Interstitial S in ZrMoN in P4/nmm was studied in DFT (r2SCAN) (remark: with one N atom pushed out of its site), where its volume that one added S atom takes up equals 16.6 Å³. Within DFT (r2SCAN), the point defect S(i) in Nb10Ge7 in P-31m, no. 162 is found to have a volume that one added S atom takes up of 10.0 Å³ and a change of the cell's net moment with one S atom added of 0.00 μB.